First-principles data

compound, case, functional, remark, adsorption energy (negative if bound) [eV]
H₂ adsorbed on Ru(101̄5) precovered with 1.8 dmpd per nm², "1.69 nm² cell, dmpd: 2,4-dimethylpentadienyl", r2SCAN+rVV10//rev-vdW-DF2, the same calculation in rev-vdW-DF2 missed its lab check on clean surfaces; an adsorbed state may be short-lived; it may split as it lands, -0.71
AlI₃ adsorbed on the Al/Ni-terminated (110) surface of NiAl at an acetylacetonate precoverage of 2.4 nm⁻², "1.64 nm² cell, acac: acetylacetonate", rev-vdW-DF2, this method missed its lab check on clean surfaces; it may split as it lands, -1.56
Rh(acac)(CO)₂ coadsorbed with preadsorbed B (11.2 per nm²) on Rh(211), "1.78 nm² cell, acac: acetylacetonate", optB88-vdW//rev-vdW-DF2, the same calculation in rev-vdW-DF2 missed its lab check on clean surfaces; the surface itself rearranges, -3.37
"BCl₃/GaN(101̄0)-(NH₂,H) with one NH₂ on every top Ga and one H on every top N", "molecular adsorbate, areal density 1.01 nm⁻²", RPBE-D3//r2SCAN+rVV10, not checked against measurements, -1.82
hexafluorobutadiene adsorbed on bare monoclinic HfO2(001), "molecular adsorbate, areal density 0.95 nm⁻²", HSE06-D3//r2SCAN+rVV10, "not checked against measurements; the surface is metastable, as it has a lower form; at best metastable, as a reacted form is lower in r2SCAN+rVV10; a bond of the surface opens", -2.22
EtOH adsorbed on α-cristobalite SiO2(101) with 4.9 NH2 per nm², "molecular adsorbate, areal density 0.61 nm⁻²", rev-vdW-DF2//r2SCAN+rVV10, "not checked against measurements; the surface is metastable, as it has a lower form", -0.61
SiH₃(NiPr₂) adsorbate on a fluorinated anatase TiO₂(101) slab with 5.2 nm⁻² terminal F and 5.2 nm⁻² bridging F, "molecular adsorbate, areal density 0.86 nm⁻²", r2SCAN+rVV10, "not checked against measurements; the gap nearly closes, so it's sensitive to the cell and method", -0.83
MoCp2Cl2 adsorbed on Mo(110) precovered with 11.4 O per nm², 1.75 nm² cell, optB88-vdW//rev-vdW-DF2, the same calculation in rev-vdW-DF2 missed its lab check on clean surfaces; the layer has a lower arrangement that the search missed, -2.85